## Ba3Ge2 (No. 96)
PBE+D3(BJ) results
electron effective mass m*: 0.60 m_0

## RbAlO2 (Fd-3m), on the lattice of CsAlO2
PET-OMat-S (machine-learned potential) results
polycrystalline P-wave velocity: 6.166 km/s
speed of sound (shear waves, polycrystal): 3.428 km/s
θD from elastic constants: 439.7 K

## scandium niobate (No. 115), same cell size and shape as YNbO4
DFT (PBEsol) results
remark: doubtful
direction-averaged hole mass mh (harmonic mean): 1.761 m_0

## EuSrO2 (P2/m), +2.4% uniaxial strain along [001]
HSEsol results
maximum spin magnetic moment on a single atom: 6.762 Bohr magnetons

## Y2InGaO6 (P-6m2)
DFT (PBEsol) results
cell volume per atom: 13.2 Å^3/atom

## Zn5Sn7 (No. 107)
DFT (PBE) results
E_f: 0.12 eV atom⁻¹

## lanthanum hexaboride (No. 221), same cell size and shape as EuB6
revPBE results
electronic density of states near the Fermi level (within about 0.2 eV): 0.130 states/eV per atom

## ordered ScAl0.5Ga0.5O3 (No. 146)
MACE-MPA-0 (machine-learned potential) results
elastic stiffness coefficient c44: 77.98 GPa
Poisson's ratio νH in the Hill approximation: 0.296
polycrystalline P-wave velocity: 8.228 km/s
speed of sound (shear waves, polycrystal): 4.428 km/s
θD from elastic constants: 668.9 K

## FeNi5O6 (C2/m)
DFT (PBEsol) results
remark: not the ground state
electronic density of states near the Fermi level (within about 0.4 eV): 0.887 states/eV per atom
spin polarization around the Fermi energy: -52.19 %
maximum spin magnetic moment on a single atom: 3.756 Bohr magnetons

## Zr3CN2 (No. 71), +1% uniaxial strain parallel to [001]
DFT (PBEsol) results
first-shell N bond distance (max.): 2.322 Å
mean lateral strain ε_lat: -0.226 %

## Sr4GdGa9 (No. 166)
PBE+U results
cell volume per atom: 23.9 Å^3/atom

## PtNiGe (No. 194)
SevenNet-l3i5 (machine-learned potential) results
remark: without LO-TO splitting
highest Γ-point phonon frequency: 245 cm-1

## AlB2-type LuB2 (P6/mmm)
AM05 results
electronic density of states near the Fermi level (within about 0.2 eV): 0.296 states/eV per atom
average Fermi velocity: 6.878 10⁵ m/s

## VCo2NiSi2 (No. 31), at 2 gigapascals
DFT (PBE) results
a: 3.629 Å
b-axis lattice constant: 5.643 Å
unit-cell parameter c: 6.823 Å
crystallographic density Dx: 6.743 g cm⁻³
average distance from each atom to its closest neighbor: 2.318 Å
minimum first-shell distance around V: 2.507 Å

## HoMnSi (No. 62)
DFT (PBE) results
cell volume per atom: 18.1 Å^3/atom

## ordered Sc0.5Al0.5N (No. 156), same cell size and shape as GaAlN2
DFT-LDA results
orientationally averaged electronic relative permittivity εr,∞: 5.932
mean long-wavelength refractive index: 2.436
birefringence (ne − no): -0.035